Compound & Symmetry & Functional & Result \\
\hline
PtCuRbSe5 & P21/m, #11 & r2SCAN+rVV10 & ρ_calc 6.13 g/cm³; E_compound − E_competing phases 47 meV per atom; cohesive energy Ec 3.56 eV/atom \\
CsHgTe & Immm & DFT (r2SCAN) & ρ_calc 6.07 g/cm³; E_compound − E_competing phases 19 meV per atom; cohesive energy Ec 1.92 eV/atom \\
GdCrO4 & I41/amd & DFT (r2SCAN) & ρ_calc 5.57 g/cm³; E_compound − E_competing phases -14 meV per atom; cohesive energy Ec 5.94 eV/atom \\
CrTa44B90 & C2/m, #12 & DFT (r2SCAN) & ρ_calc 12.15 g/cm³; E_compound − E_competing phases 63 meV per atom; cohesive energy Ec 7.42 eV/atom; DOS at the Fermi level 0.30 per eV per atom \\
IrAgS2 & R-3m, #166 & DFT (r2SCAN) & ρ_calc 7.71 g/cm³; E_compound − E_competing phases -4 meV per atom; cohesive energy Ec 4.36 eV/atom \\
Cu3Si2 & R-3m, #166 & DFT (r2SCAN) & ρ_calc 6.72 g/cm³; E_compound − E_competing phases 187 meV per atom; cohesive energy Ec 4.08 eV/atom; DOS at the Fermi level 0.26 per eV per atom \\
Sn2Zr & P6222, #180 & DFT (r2SCAN) & ρ_calc 7.98 g/cm³; E_compound − E_competing phases 7 meV per atom; cohesive energy Ec 4.47 eV/atom; DOS at the Fermi level 0.43 per eV per atom \\
CuCoZr2Ge2 & P3m1, #156 & r2SCAN+rVV10 & ρ_calc 7.84 g/cm³; E_compound − E_competing phases 14 meV per atom; cohesive energy Ec 5.54 eV/atom; DOS at the Fermi level 0.11 per eV per atom \\